DFT results

Task: estimate the rev-vdW-DF2 result for the elementary step NH₂* + O* → NH* + OH* on Co/Si-terminated CoSi(100) (remark: not checked against measurements).
Answer: energy change of the surface reaction, each species adsorbed on its own 0.42 eV

Q: What does hybrid DFT (HSE06) give for Nb5Ge3B (P63/mcm) (r2SCAN structure)?
A: The specific Sharvin conductance, (0001) plane is 0.521 ×10¹⁵ S/m², the specific Sharvin conductance, (101̄0) plane is 0.422 ×10¹⁵ S/m², the specific Sharvin conductance, (112̄0) plane is 0.428 ×10¹⁵ S/m² and the specific Sharvin conductance, (101̄1) plane is 0.474 ×10¹⁵ S/m².

Task: estimate the DD-RSH-CAM result for Fe on Al's site in zinc-blende AlAs (F-43m) (remark: this method missed its lab check on levels).
Answer: emission linewidth at 300 K for electron capture by the 0 charge state 0.22 eV

Task: estimate the rev-vdW-DF2 result for SiH₃ on F/Mo(110) at an F precoverage of 7.1 atoms/nm² (slab area 1.12 × 10⁻¹⁴ cm² per cell) (remark: the layer rearranges into a higher form than its reference, and a lower one may exist; an adsorbed state may be short-lived).
Answer: net QTAIM charge on the adsorbate -0.46 e, adsorption-induced work function change -0.25 eV and highest unscaled harmonic adsorbate frequency ω_max 2143 1/cm

Q: What does PBEsol on HSE06 geometries give for iron in an interstitial position in zinc-blende SiGe (an ordered alloy, charge 0, spin 1, about Td symmetry, nucleus: Si with 4 Ge at 2.40 Å, 8.2 Å from the atom with the most spin, mean of 24 alike)?
A: The spin density integrated over the atom's Voronoi cell is -0.001 electrons.

Q: What does LAK on r²SCAN geometries give for an O atom (bonded to 1 In, 1 Ga and 1 Zn; to 1 In and 2 Ga without the defect; 2.25 Å from the defect) at an O vacancy (charge +2; the missing O was bonded to 1 Ga and 2 Zn; nearest metals Zn at 2.3 Å, Ga at 2.3 Å, Ga at 3.0 Å, Zn at 3.2 Å and Ga at 3.8 Å) in low-density amorphous InGaZnO₄ (5.53 g/cm³) (remark: such values missed their lab check; a learned potential made the glass; includes a lasting rearrangement of the glass)?
A: The ¹⁷O NMR quadrupolar coupling parameter C_Q is 5.21 MHz.

Task: estimate the ωB97M-V/C-PCM//B3LYP-D4 result for the hydrolytic cleavage in water, aided by H₃PO₄, of the silicon–fluorine bond of fluorinated SiO₂ modeled as a Si(OSiH₃)₃–F cluster (plus 3 explicit H2O, etchant conc. 1 M, proceeding associatively) (remark: this method missed its lab check; a structure keeps a stray imaginary mode).
Answer: Gibbs free energy of the second intermediate (adduct) relative to the separated reactants at 25 °C 71.8 kJ/mol

Q: What does r²SCAN-D4/SMD//B3LYP-D4 give for Si–N bond cleavage by aqueous OH⁻ in the silicon nitride cluster model Si(OH)₃-NH₂ (plus 3 explicit H2O, etchant conc. 1 M, proceeding associatively) (remark: this method missed its lab check)?
A: The Gibbs energy ΔG at 25 °C of the third intermediate (an adduct) referenced to infinitely separated reactants is -13.4 kJ/mol, the free energy of the Si–N bond-breaking transition state TS4 relative to the isolated reactants at 25 °C is -9.7 kJ/mol and the Gibbs energy ΔG of the post-reactive complex relative to the reactants at infinite separation (25 °C) is -57.8 kJ/mol.